Computed values

CuGe3Sr2 in Fmmm, #69 by r2SCAN => modulus of elasticity in shear 45.9 GPa, Young's modulus (Y) 109 GPa, Poisson coefficient 0.19, density 5.29 g cm⁻³, K 56.5 GPa, A^U 0.40
Ag2CsSc3Se6 in C2/m, #12 by r²SCAN+rVV10 => mean net atomic charge of Cs from Bader analysis 0.83 e, mean net atomic charge of Ag from Bader analysis 0.22 e, mean net atomic charge of Sc from Bader analysis 1.80 e, mean net atomic charge of Se from Bader analysis -1.11 e
Ca2GeRhSn in C2/m, #12 by r2SCAN => ratio of absorption cross-section to particle volume for a small sphere suspended in water at wavelengths of 400 to 700 nm 19 μm²/μm³, ratio of absorption cross-section to particle volume for a small sphere suspended in water at wavelengths of 700 to 1350 nm 6.8 μm²/μm³
BaAu4Al8Si in I4/mmm by r2SCAN => barium 5p occupation number per atom 5.9, centroid of the occupied Ba 5p PDOS (EF = 0) -13.32 eV, gold 5d occupation number per atom 9.5, centroid of the occupied Au 5d PDOS (EF = 0) -6.07 eV, aluminum 3p occupation number per atom 2.2, centroid of the occupied Al 3p PDOS (EF = 0) -3.78 eV
C14H2F10N2 in P21/c by r²SCAN+rVV10 => average Bader volume of C 8.4 Å³, average Bader volume of H 6.2 Å³, average Bader volume of N 14.8 Å³, average Bader volume of F 15.3 Å³
MoNb2Ta4 in P-1, #2 by r2SCAN => CIELAB lightness 77, CIE 1976 a* coordinate 1, colour coordinate b* 1, CIE 1976 a,b chroma 1
BiFMoO4 in P21/c, #14 by r2SCAN => modulus of elasticity in shear 27.7 GPa, Young's modulus (Y) 72.5 GPa, Poisson coefficient 0.31, density 6.07 g cm⁻³, K 62.9 GPa, A^U 0.45
Mo5Nb2V5 in C2/m, #12 by r2SCAN => mean net atomic charge of Nb from Bader analysis 0.32 e, mean net atomic charge of V from Bader analysis 0.53 e, mean net atomic charge of Mo from Bader analysis -0.66 e
Ca2Cu4Ga3In in P-4m2, #115 by r2SCAN => ratio of absorption cross-section to particle volume for a small sphere suspended in water at wavelengths of 400 to 700 nm 28 μm²/μm³, ratio of absorption cross-section to particle volume for a small sphere suspended in water at wavelengths of 700 to 1350 nm 3.8 μm²/μm³
Ag2Ca3Sn in P4/mmm, #123 by r2SCAN => orbital-resolved DOS at EF for Ca 3d (eV⁻¹ per Ca atom) 0.49, orbital-resolved DOS at EF for Ag 4d (eV⁻¹ per Ag atom) 0.023, orbital-resolved DOS at EF for Sn 5s (eV⁻¹ per Sn atom) 0.031, orbital-resolved DOS at EF for Sn 5p (eV⁻¹ per Sn atom) 0.39
Ac2ZnCoO6 in Fm-3m by r²SCAN+U => energy separation to the next valence band of the same spin 0.00 eV
Ni2RuIr2 in Immm by r2SCAN => CIELAB lightness 90, CIE 1976 a* coordinate 0.00, colour coordinate b* 2, CIE 1976 a,b chroma 2